First-principles data

[DFT-r2SCAN] Ca5MgCu4 (space group C2/m): atomic volume = 26.8 Å3/atom